DD-PBE0 on HSE06 geometries gives a Ru dopant on a Zr site (RuZr) in monoclinic zirconium dioxide (charge -1, spin 1/2, about C1 symmetry, nucleus: Ru with 6 O at 1.99 to 2.23 Å, part of the defect and with the most spin) (remark: transition-metal guests' couplings missed their lab check; the orbital term is left out, and may be large) an isotropic ¹⁰¹Ru hyperfine coupling a of 72.5 MHz and an axial ¹⁰¹Ru hyperfine coupling b (A∥ = a + 2b) of 29.3 MHz.